Calculated properties

r²SCAN+rVV10 gives the band of the antisymmetric Ge-O stretch of OH bonded to Ge (mixed with the Ge-O stretch of O bonded to Ge and Hf; torsion of OH bonded to Ge; one mode per cell) at the reacting site after the step Ge-O-H* + Hf(NMe2)4 → Ge-O-Hf(NMe2)3* + HNMe2 (earlier: GeCl4 binds at O-H and loses Cl as HCl, then H2O replaces the grafted group's Cl with OH, releasing HCl (three times)) on α-cristobalite SiO2(101) with 4.9 single silanols per nm² (1.6 nm² cell) (remark: not checked against measurements; the product may have lower forms) an out-of-plane IR intensity per cell of 6.1 km/mol.
rev-vdW-DF2 predicts that the band of the wag of SiH2 bonded to two O (mixed with the Si-O stretch of OH bonded to Si; one mode per cell) at the reacting site after the step O-SiH3* + H2O → O-SiH2(OH)* + H2 (earlier: SiH3(NiPr2) binds at O-H and loses NiPr2 as HNiPr2) on amorphous InGaZnO4 surface carrying 6.9 × 10¹⁴ OH/cm² (1.2 nm² cell) (remark: not checked against measurements; one small patch, and a learned potential made the glass; the product may have lower forms) has an out-of-plane IR intensity per cell of 0.0 km/mol.
PBEsol gives the band of the O-H stretch of hydrogen-bonded OH bonded to two La and Mo (one mode per cell) at the reacting site after the step O-H* + MoO2Cl2 → O-MoO2Cl* + HCl on hydroxylated hexagonal La2O3(0001), with 10.0 OH per nm² (1.2 nm² cell) (remark: not checked against measurements; one of several forms of this termination; the product may have lower forms) an out-of-plane IR intensity per cell of 1.2 km/mol.
rev-vdW-DF2 predicts that the band of the symmetric Ga-C stretch of CH3 bonded to Ga (one mode per cell) at the reacting site after the step Ga(CH3)3(g) → Ga(CH3)2* + CH3* (at two bonded surface atoms (bare Si and bare Si)) on otherwise H-covered Si(110) (1.3 nm² cell) (remark: not checked against measurements; the product may have lower forms) has an out-of-plane IR intensity per cell of 12 km/mol.